compound; symmetry; system; method; remark; result
Ni₃PdAu₂Zn₂; No. 69; -; SevenNet-l3i5 (machine-learned potential); -; bulk modulus K 145 GPa
Fe₃PtNi₄; No. 139; neutral iron monovacancy (next to 4 Fe and 8 Ni), 32-atom cell, from the pure elements; r²SCAN; -; defect formation enthalpy ΔHf 1.6 eV
W₂Si; No. 70; -; LDA; -; near-Fermi-level density of states (DOS, window half-width ≈ 0.4 eV) 0.505 states/eV per atom
Ga₆N₂P₃As; No. 156; neutral gallium monovacancy (next to 3 N and 1 P), 48-atom cell, from the pure elements; r2SCAN+D4; doubtful; defect formation enthalpy ΔHf 3.9 eV
D03 triiron silicide; -; chromium substituting for silicon, 1 in 8; r²SCAN; doubtful; substitution energy 1.3 eV
MgZnIn; No. 187; -; mTASK; -; "near-Fermi-level density of states (DOS, window half-width ≈ 0.2 eV) 0.277 states/eV per atom; ⟨vF⟩ 13.28 10⁵ m/s"
Ga2S3; I41md; Ge substituting for Ga, 1 in 16; r²SCAN; -; substitution energy 2.3 eV
FeSb₂ (iron diantimonide); No. 58; -; GGA-PBEsol; -; near-Fermi-level density of states (DOS, window half-width ≈ 0.2 eV) 0.502 states/eV per atom